{"compound": "HF adsorbed on the F-precovered Si-terminated C54-TiSi₂(111) surface (15.4 F/nm²)", "system": "periodic surface cell of 1.36 square nanometres", "method": "optB88-vdW//rev-vdW-DF2", "remark": "the same calculation in rev-vdW-DF2 missed its lab check on clean surfaces; the surface itself rearranges; the layer rearranges into a lower form than its reference; the layer has a lower arrangement that the search missed; may include a further rebuilding of the surface", "adsorption energy (negative if bound) [eV]": -0.37, "change in adsorption energy from the clean surface (positive if weaker) [eV]": -0.15}
{"compound": "H-free amorphous silicon oxycarbide with 9 at.% C (Si₄₂C₁₀O₆₄ model)", "system": "reaction Si-C + H2S → Si-SH + H-C of one molecule with one Si-C bond, attack at Si with 2 O and 2 C nearest neighbors, breaking a typical 1.93 Å bond to C, which has 4 Si neighbors and bond angles of 108°, 111° and 127° with that bond", "method": "r²SCAN on r²SCAN+rVV10 geometries", "remark": "the same calculation in r2SCAN+rVV10 missed its lab check on reaction energies; the glass is a bond-switching model", "reaction energy (from the free gas and the empty glass, negative if favourable) [eV]": 0.94}
{"compound": "ScAl", "space_group": "Pm3̄m, no. 221", "system": "Ar at a vacancy trap on the Al sublattice, argon with 8 Sc and 1 Al in its coordination shell", "method": "r²SCAN+rVV10 on rescaled r²SCAN geometries", "remark": "not checked against measurements", "binding energy of interstitial Ar to the vacancy (positive if they attract, without zero-point energy) [eV]": 3.37, "binding energy of interstitial Ar to the vacancy (positive if they attract, with zero-point energy from r2SCAN) [eV]": 3.38}
{"compound": "oxygen diffusion along the CSL heterointerface of Ru(0001) and N-terminated TiN(111)", "system": "16:13 lattice match, 13.9° rotation, strains of 0.3% and 0.3% in TiN", "method": "r2SCAN", "remark": "this method missed its lab check; an idealized interface; some host atoms leave their sites in the lowest form", "migration barrier of the interstitial O (along [2-1-10]) [eV]": 1.98, "migration barrier of the interstitial O (along [01-10]) [eV]": 1.98}
{"compound": "gas-phase formation of TiClF₃ and SnCl₃F from TiF₄ and SnCl₄ via ligand exchange", "method": "ωB97M-V//ωB97X-D3(BJ)", "remark": "not checked against measurements", "transition-state enthalpy at 298 K (relative to the separated reactants, singlet path, step 1 of 2) [kJ/mol]": 27.6}
{"compound": "bare GaN(101̄0) surface", "system": "N atom (in NH2; bonded to 2 H, and to 2 Ga of the surface) of the adsorbed product of the step NH3 → NH2* + H* (NH3 dissociates at a bond to H), 1.01 nm⁻² coverage", "method": "r²SCAN ΔSCF on r²SCAN+rVV10 geometries", "remark": "not checked against measurements; the product may have lower forms", "core-level N 1s binding-energy shift (relative to N bonded to 3 H in gaseous NH3) [eV]": -1.90, "initial-state part of the N 1s shift (relative to N bonded to 3 H in gaseous NH3) [eV]": 1.41, "final-state (screening) part of the N 1s shift (relative to N bonded to 3 H in gaseous NH3) [eV]": -3.31}
{"compound": "vacant O site near the amorphous Al₂O₃/monolayer MoS₂ interface", "system": "layer: amorphous Al₂O₃, distance from interface 1: 6.2 Å, bonded atoms: 3 Al", "method": "TASK", "remark": "one site in one model; a nearby site is lower; a lower state of another sort isn't counted; includes a wider rearrangement of the stack; not converged with the cell's size; a lower structure may be missing; the same calculation in HSE06 missed its lab check", "effective correlation energy U (charge +1) [eV]": -1.67}
{"compound": "Ca- and Nb-codoped o-HfO₂ (Pca2₁), Ca at 6.25% and Nb at 12.5% of the cation sublattice", "system": "no applied stress, Hf₂₆Nb₄Ca₂O₆₄ quasirandom supercell (one configuration), homogeneous reversal via polar-spacer layer interchange", "method": "r²SCAN+rVV10", "remark": "another path to the same state is lower", "volume per cation site (at the transition state) [Å³]": 35.31, "theoretical band gap (at the transition state) [eV]": 3.70}
{"compound": "AlEt3 adsorbed on fluorinated β-Ga2O3(010), with 2.9 terminal F and 8.7 bridging F per nm²", "system": "non-dissociative adsorption, θ = 0.73 nm⁻²", "method": "r²SCAN+rVV10", "remark": "partly dissociated, with a bond stretched by over 18%; the surface is metastable, as it has a lower form; at best metastable, as a reacted form is lower in r2SCAN+rVV10; a bond of the surface opens", "deformation energy of the surface [eV]": 2.26, "deformation energy of the adsorbate [eV]": 3.47, "interaction energy of the deformed adsorbate and surface [eV]": -8.73, "nonlocal dispersion term of the adsorption energy [eV]": -0.49}
{"compound": "the aqueous cleavage of the Si-O bond of Si(CH3)(OH)2-OSiH3 (a cluster model of a low-k organosilicate) by HF", "system": "6 further explicit waters, etchant at 1 mol/L, associative path", "method": "ωB97M-V/C-PCM//B3LYP-D4", "remark": "this method missed its lab check", "Gibbs energy barrier at 25 °C (largest rise from the reactants or any minimum reached first) [kJ/mol]": 68.0, "log10 of the Eyring rate per bond in s⁻¹ (25 °C, 1 mol/L of etchant)": 0.9}
{"compound": "monoclinic HfO₂", "system": "complex formed by an In substitutional on Hf and a S substitutional on O (InHf–SO), -1 charge state, on the oxygen site with 3 hafnium neighbors between 2.04 and 2.14 Å", "method": "r2SCAN", "remark": "such values missed their lab check, which had only other elements; the frozen core may make Hf's shifts 10 to 20% too large", "initial-state Hf 4f binding-energy shift from the perfect crystal (one atom 3.0 Å from the defect's centre) [eV]": -0.19, "initial-state Hf 4f binding-energy shift from the perfect crystal (one atom 3.1 Å from the defect's centre) [eV]": -0.20, "initial-state Hf 4f binding-energy shift from the perfect crystal (one atom 3.3 Å from the defect's centre) [eV]": -0.17, "initial-state Hf 4f binding-energy shift from the perfect crystal (one atom 3.9 Å from the defect's centre) [eV]": -0.31}
{"compound": "bare wurtzite ZnO(101̄0)", "system": "ordered monolayer of the amine C8H19N (R-NH2 → RNH2*, R = octyl), packing density 2.98 molecules/nm², 1 per supercell", "method": "rev-vdW-DF2", "remark": "not checked against measurements", "reaction energy per molecule (from the uncoated surface and the gas, negative if favourable) [eV]": -2.07, "reaction energy per area (from the uncoated surface and the gas, negative if favourable) [eV/nm²]": -6.2}
{"compound": "RuOF₄(ads) → RuOF₃(ads) + F(ads) on Ru(0001) at a C₂H₅ precoverage of 4.9 nm⁻²", "system": "periodic surface cell of 1.02 square nanometres", "method": "harmonic transition-state theory on RPBE//rev-vdW-DF2", "remark": "the layer has a lower arrangement that the search missed; the layer rearranges into a higher form than its reference, and a lower one may exist; the search may have missed a lower arrangement of the layer; the barrier may be far too high, as the top wasn't joined to the reactant; no saddle, as the path falls straight to the products; may be too fast, as any rise to the separated fragments isn't counted", "log10 of the forward rate constant in s⁻¹ (200 °C)": 10.9, "log10 of the forward rate constant in s⁻¹ (300 °C)": 11.3, "log10 of the forward rate constant in s⁻¹ (400 °C)": 11.5}
{"compound": "the reaction C2H4* → 2 CH2* on Al-terminated Ni2Al3(10-11)", "method": "optB88-vdW//rev-vdW-DF2", "remark": "the same calculation in rev-vdW-DF2 missed its lab check", "activation barrier from the adsorbed reactant [eV]": 1.69, "energy of the transition state relative to the gas-phase reactant [eV]": -0.01}
{"compound": "Al₇BN₈", "space_group": "Cm, no. 8", "system": "Na substitutional on Al (NaAl), alloy with ordered site occupancy, 4b crystallographic site with 4 adjacent nitrogen atoms, 1.90 Å away on average", "method": "HSE06", "remark": "a lower state may be missing; the host's gap may be too narrow", "transition level above valence band (-1/-2) [eV]": 1.82, "transition level below conduction band (-1/-2) [eV]": 3.23}
{"compound": "amorphous ternary oxide containing indium and zinc in a mole ratio of 1 to 3", "system": "Zn atom (bonded to 5 O; 2.63 Å from the defect) at interstitial H (charge -1; as a hydroxyl; nearest metals Zn at 2.5 Å, In at 2.5 Å, Zn at 2.6 Å, In at 2.7 Å and Zn at 2.7 Å)", "method": "r2SCAN", "remark": "such values missed their lab check; a learned potential made the glass; it may ionize in a larger cell; metals trap two of the electrons, and in HSE06 such forms are almost never as stable as charge +1", "quadrupole coupling C_Q of ⁶⁷Zn [MHz]": 24.5, "field-gradient asymmetry η": 0.35}
{"compound": "MgO", "space_group": "Fm3̄m, no. 225", "system": "complex formed by a B substitutional on Mg and a Ti substitutional on Mg (BMg–TiMg), in the q = +3 charge state", "method": "r2SCAN", "remark": "such values missed their lab check", "initial-state O 1s binding-energy shift from the perfect crystal (mean over 2 atoms 1.6 Å from the defect's centre) [eV]": 1.84, "initial-state O 1s binding-energy shift from the perfect crystal (one atom 1.9 Å from the defect's centre) [eV]": 2.89, "initial-state O 1s binding-energy shift from the perfect crystal (one atom 2.5 Å from the defect's centre) [eV]": 2.02, "initial-state O 1s binding-energy shift from the perfect crystal (one atom 2.7 Å from the defect's centre, the lower in value of 2 sorts there) [eV]": 0.25, "initial-state O 1s binding-energy shift from the perfect crystal (mean over 2 atoms 2.7 Å from the defect's centre, the higher in value of 2 sorts there) [eV]": 2.84, "initial-state O 1s binding-energy shift from the perfect crystal (one atom 2.9 Å from the defect's centre) [eV]": 1.99}
{"compound": "Al(CH3)3 adsorbed on Al/Ir-terminated IrAl(110) precovered with 7.8 CH3 per nm²", "system": "1.02 nm² cell", "method": "rev-vdW-DF2", "remark": "this method missed its lab check on clean surfaces; an adsorbed state may be short-lived", "adsorption energy (negative if bound) [eV]": -0.49}
{"compound": "TS of the ligand exchange SiF₄(g) + SiH₂Cl₂(g) → SiHF₃(g) + SiHCl₂F(g)", "system": "S = 0 pathway", "method": "ωB97X-D3(BJ)", "Si-F distance (forming bond) [Å]": 1.88, "Si-F Mayer bond order (forming bond)": 0.53}
{"compound": "ordered Mg₀.₇₅Cd₀.₂₅Te", "space_group": "P4̄3m, no. 215", "system": "Pd substitutional on Mg (PdMg), ordered alloy", "method": "DD-RSH-CAM", "distance from the Pd atom to its nearest neighbour, Te (charge 0) [Å]": 2.70, "displacement of the Pd atom from the lattice site (charge 0) [Å]": 0.18, "distance from the Pd atom to its nearest neighbour, Te (charge -1) [Å]": 2.74, "displacement of the Pd atom from the lattice site (charge -1) [Å]": 0.00, "distance from the Pd atom to its nearest neighbour, Te (charge -2) [Å]": 2.68, "displacement of the Pd atom from the lattice site (charge -2) [Å]": 0.02}
{"compound": "Si(111):H with a single H on every topmost Si atom", "system": "F atom (in ClF, which has no bond to the surface; bonded to Cl) of reacted ClF3 (split into ClF (with no bond to the surface) and 2 × F (on Si)), 0.87 nm⁻² coverage", "method": "HSE06 ΔSCF on r²SCAN+rVV10 geometries", "remark": "not checked against measurements; other products may be lower; less sure, as electrons probably drifted into a level that the hole pulls down; a charge-transfer final state, so the main line may lie higher", "core-level F 1s binding-energy shift (relative to F bonded to Cl in gaseous ClF3, a mean over 3 such atoms) [eV]": -3.27}
{"compound": "AlN(10-10), with one NH2 on each top Al and one H on each top N", "system": "Cl atom (bonded to Zr; one of 4 alike) of intact adsorbed ZrCl4, coverage 1.08 per nm²", "method": "r²SCAN ΔSCF on r²SCAN+rVV10 geometries", "remark": "not checked against measurements", "core-level Cl 2p3/2 binding-energy shift (relative to Cl bonded to Zr in gaseous ZrCl4) [eV]": -3.51, "initial-state part of the Cl 2p3/2 shift (relative to Cl bonded to Zr in gaseous ZrCl4) [eV]": -2.51, "final-state (screening) part of the Cl 2p3/2 shift (relative to Cl bonded to Zr in gaseous ZrCl4) [eV]": -1.00}
{"compound": "a free-standing (100) film of 6 cation layers cut from rutile (P42/mnm) GeO2", "system": "2×2 cell, with 3 HF taken up on each face per 51 Å² cell", "method": "r²SCAN+rVV10", "remark": "not checked against measurements; sensitive to the arrangement of H", "change from the bulk in the spacing between cation layers 1 and 2 (counted from the face with the higher vacuum level) [%]": 0.2, "change from the bulk in the spacing between cation layers 2 and 3 (counted from the face with the higher vacuum level) [%]": -0.1, "change from the bulk in the spacing between cation layers 3 and 4 (counted from the face with the higher vacuum level) [%]": -0.1, "change from the bulk in the spacing between cation layers 4 and 5 (counted from the face with the higher vacuum level) [%]": -0.1, "change from the bulk in the spacing between cation layers 5 and 6 (counted from the face with the higher vacuum level) [%]": 0.0}
{"compound": "ordered Mg₀.₂₅Zn₀.₇₅Se", "space_group": "P4̄3m, no. 215", "system": "Y substitutional on Mg (YMg), ordered alloy", "method": "r²SCAN with HSE06 band edges + a hydrogenic model with r²SCAN's band mass", "remark": "the host's gap may be too narrow; this method missed its lab check", "transition level above valence band (+1/0) [eV]": 2.61, "transition level below conduction band (+1/0) [eV]": 0.03}
{"compound": "α-Al₂O₃ (0001) (hydroxylated, bridging OH: 15.3 nm⁻²)", "system": "Si atom (in C4H10O2Si; bonded to 2 O, and to 2 O of the surface) of the adsorbed product of the step O-H* + O-Si(OEt)3* → (O)2Si(OEt)2* + EtOH (earlier: Si(OEt)4 binds at O-H and loses OEt as EtOH), 0.73 nm⁻² coverage", "method": "r²SCAN ΔSCF on r²SCAN+rVV10 geometries", "remark": "not checked against measurements; the product may have lower forms", "core-level Si 2p3/2 binding-energy shift (relative to Si bonded to 4 O in gaseous Si(OEt)4) [eV]": -1.08, "initial-state part of the Si 2p3/2 shift (relative to Si bonded to 4 O in gaseous Si(OEt)4) [eV]": -0.21, "final-state (screening) part of the Si 2p3/2 shift (relative to Si bonded to 4 O in gaseous Si(OEt)4) [eV]": -0.87}
{"compound": "interfacial diffusion of F at the Ir(111)/α-quartz SiO₂(0001) coincidence interface with O termination", "system": "13:4 lattice match, 13.9° rotation, strains of -0.4% and -0.4% in SiO₂", "method": "RPBE", "remark": "the same calculation in r2SCAN missed its lab check; an idealized interface; metastable, as the host can rebuild around the defect; some host atoms leave their sites in the lowest form; the defect probably lies lower away from the interface", "migration barrier of the interstitial F (along [-101]) [eV]": 1.28, "migration barrier of the interstitial F (along [1-21]) [eV]": 1.28}
{"compound": "ordered GeSe₀.₇₅S₀.₂₅", "space_group": "P1̄, no. 2", "system": "Re substitutional on Ge (ReGe), ordered alloy, Wyckoff position 2i with 1 S and 2 Se neighbors at an average distance of 2.53 Å", "method": "DD-RSH-CAM", "zero phonon line (electron capture at charge 0) [eV]": 0.77, "relaxation energy (electron capture at charge 0) [eV]": 0.21, "mean phonon energy (electron capture at charge 0) [meV]": 22, "lower bound on the Huang Rhys factor (electron capture at charge 0)": 9.3, "classical barrier to nonradiative capture (electron capture at charge 0) [eV]": 0.38, "emission peak if radiative (electron capture at charge 0) [eV]": 0.56}
{"compound": "the reaction SiH3Cl* → SiH2Cl* + H* on Si-terminated PtSi(011) (axes b < a < c) precovered with 4.4 PF3 per nm²", "system": "1.58 nm² cell", "method": "harmonic transition-state theory on optB88-vdW//rev-vdW-DF2", "remark": "the same calculation in rev-vdW-DF2 missed its lab check on clean surfaces' barriers; the layer has a lower arrangement that the search missed; counts from the reactant's rearranged layer; the search may have missed a lower arrangement of the layer; any barrier to entering the layer is left out", "log10 of the reaction probability per collision from the gas (300 °C, if the layer doesn't block it)": -1.8}
{"compound": "amorphous In-Ga-Zn-O (In:Ga:Zn = 2:1:3)", "system": "O atom (of a hydroxyl; neighbours In at 2.20 Å (which has 6 O), In at 2.20 Å (5 O), In at 2.48 Å (4 O); H at 0.967 Å; 0.97 Å from the defect) at interstitial H (charge -1; as a hydroxyl; nearest metals In at 2.5 Å, In at 2.5 Å, Zn at 2.9 Å, In at 2.9 Å and Zn at 3.0 Å)", "method": "r2SCAN", "remark": "not checked against measurements; a learned potential made the glass; metals trap two of the electrons, and in HSE06 such forms are almost never as stable as charge +1; includes a lasting rearrangement of the glass; without the cell's charged background, about 0.2 eV higher per unit of positive charge; with the core hole its sign may differ", "initial-state O 1s binding-energy shift (relative to its element's mean in the defect-free film) [eV]": 0.74, "initial-state O 1s binding-energy shift (relative to the same atom without the defect) [eV]": 0.93}
{"compound": "Zn_6/β-Si₃N₄(0001) (bare surface)", "system": "lowest-energy geometry found, no chemical reaction with the support", "method": "HSE06+D3(BJ)//r²SCAN+rVV10", "remark": "the same calculation in r2SCAN+rVV10 missed its lab check; the surface is metastable, as it has a lower form; the flat form isn't level", "binding energy per atom against free atoms (positive if bound) [eV]": 1.93, "energy to split into adsorbed clusters of 4 and 2 atoms [eV]": 0.32}
{"compound": "atomic Rh adsorbed on Al/Rh-terminated RhAl(110) precovered with 4.0 Al(CH3) per nm²", "system": "periodic surface cell of 1.01 square nanometres", "method": "rev-vdW-DF2", "shortest bond from adsorbate Rh to surface Al [Å]": 2.42, "shortest bond from adsorbate Rh to surface Rh [Å]": 2.85}
{"compound": "amorphous ternary oxide containing gallium and zinc in a mole ratio of 5 to 1", "system": "O atom (bonded to 2 Ga and 1 Zn at 1.86 to 1.95 Å), quenched sample no. 3, free of defects", "method": "LAK on r²SCAN geometries", "remark": "such values missed their lab check; a learned potential made the glass", "quadrupole coupling C_Q of ¹⁷O [MHz]": 3.37}